Simulation summary

Cr₂HfVN₄ (R3m) was studied in SOGGA, where its calculated E_gap equals 0.00 eV. The (1 1 0) face of BaSiF₆ (barium hexafluorosilicate) (Fm3̄m) (9.0 Å thin film) was studied in r²SCAN+D4, where its ionization potential (IP) equals 7.56 eV. Within DFT (PBEsol), the (0 0 1) face of Hf₃Ti₂N₅ (I4/mmm) (11.0 Å thin film) is found to have a work function of 2.31 eV. Si substituting for O (site 3 of 4) in CaGe2O5 (Pbam) (1 in 20) was studied in revPBE0, where its calculated largest gap near EF equals 3.343 eV and its calculated electronic gap between occupied and empty levels equals 3.343 eV. Within r2SCAN meta-GGA, the (10-10) surface of MgRuAs (P-62m) (5.8 Å film) is found to have a work function of 4.17 eV. Within optB88-vdW, the (1 0 0) face of CaCuAl (I4/mmm) (6.5 Å thin film) (remark: doubtful) is found to have a work function of 3.46 eV. V substituting for Ge in Ti5Ge3 (P63/mcm) (1 in 12) was studied in r²SCAN+SOC, where its density of states N(E) averaged over approximately EF ± 0.4 eV equals 0.744 states/eV per atom. Na incorporated on the Ca sublattice (NaCa) in cubic Laves phase CaPd₂ (25% Na-doped) was studied in DFT (PBEsol), where its density of states N(E) averaged over approximately EF ± 0.4 eV equals 0.476 states/eV per atom. Within HSE06 hybrid DFT, a two-dimensional crystal of MnAlTe₄ (P2/m) (1 layer thick) (remark: doubtful: this k-mesh is coarse for a metal) is found to have a work function of 5.32 eV. A (100) film of TaAsO5 (about 10 Å thick (on the ordered crystal's own axes), with S for the outermost O) was studied in sX-LDA, where its calculated E_gap equals 1.87 eV. A neutral vacancy on the Te sublattice (VTe) (site 3 of 3) in Pb₄SnSe₂Te₃ (Imm2) (30-atom cell, chemical potentials of the pure elements) was studied in PET-OMat-S (machine-learned potential), where its E_form equals 1.88 eV. Within r²SCAN+rVV10, the (001) surface of Cr3C (Pnma) (8.9 Å film) is found to have a work function of 4.66 eV. The (112̄0) face of ZnMoF₆ (R3̄) (7.8 Å thin film) was studied in DFT (PBEsol), where its net magnetic moment μ equals 0.25 μ_B/atom. The (1 0 0) face of MgPt₅Pd₂ (I4/mmm) (7.8 Å thin film) was studied in r²SCAN+SOC, where its density of states N(E) averaged over approximately EF ± 0.2 eV equals 1.040 states/eV per atom. Within DFT-LDA, the (1 1 0) face of BaSrPt (F4̄3m) (21.0 Å thin film) (remark: doubtful: it includes the strain energy of another functional's geometry) is found to have an E_surf of 0.54 J/m2. The (101̄1) face of LaC₈ (P6/mmm) (9.5 Å thin film) was studied in r2SCAN meta-GGA, where its E_surf equals 1.56 J/m2. Within BLYP, the (0 1 0) face of VMoO₅ (vanadyl molybdate) (Cm) (5.6 Å thin film) is found to have a density of states N(E) averaged over approximately EF ± 0.2 eV of 0.220 states/eV per atom. Within r²SCAN+SOC, ScZn₂Ga (P4/mmm) is found to have a density of states N(E) averaged over approximately EF ± 0.4 eV of 0.507 states/eV per atom. The (001) surface of Ta4Nb (I4/m) (11.5 Å film) was studied in HSE06 hybrid DFT (remark: doubtful: it includes the strain energy of another functional's geometry), where its E_surf equals 2.60 J/m2. The (110) surface of CuZnAs (F-43m) (10.1 Å film) was studied in MS-PBEl, where its density of states N(E) averaged over approximately EF ± 0.2 eV equals 0.255 states/eV per atom. The (1 0 0) face of YTaO₄ (yttrium tantalate) (Pmn2₁) (3.5 Å thin film) was studied in r2SCAN meta-GGA, where its E_surf equals 0.77 J/m2. Within PET-OMat-S (machine-learned potential), a neutral Al vacancy (2-fold site) in SrNi2Al9 (P6/mmm) (24-atom cell, from the pure elements) is found to have an E_form of 1.01 eV. Within r2SCAN meta-GGA, Ru₂Ir₂CuAl₃ (R3̄m) is found to have a formation energy from the elements of -0.61 eV/atom. The (101̄1) face of Mn₃Ga₄ (R3̄m) (10.6 Å thin film) was studied in r2SCAN meta-GGA, where its work function equals 4.23 eV.